{"compound": "reaction Rh(acac)(cod)* + O* → Rh(cod)* + CH3C(O)2CHC(CH3)O* on Rh(111) precovered with 7.6 O per nm²", "system": "1.57 nm² cell, acac: acetylacetonate, cod: 1,5-cyclooctadiene", "method": "optB88-vdW//rev-vdW-DF2", "remark": "the same calculation in rev-vdW-DF2 missed its lab check on clean surfaces' barriers; the layer rearranges into a higher form than its reference, and a lower one may exist; the layer has a lower arrangement that the search missed; the barrier may be too high, as the path starts above the reactants' lowest state; the search may have missed a lower arrangement of the layer; the barrier may be too low, as DFT didn't follow the whole path; DFT didn't follow the whole path", "energy barrier measured from the isolated adsorbed reactants [eV]": 1.78}
{"compound": "cyclo[C(CH3)CH(O)CHCHCH](ads) + O(ads) → cyclo[C(CH3)CH(O)CHCCH](ads) + OH(ads) on Ir(100)", "method": "rev-vdW-DF2", "remark": "this method missed its lab check; the barrier may be too low, as DFT didn't follow the whole path", "energy barrier measured from the isolated adsorbed reactants [eV]": 1.24}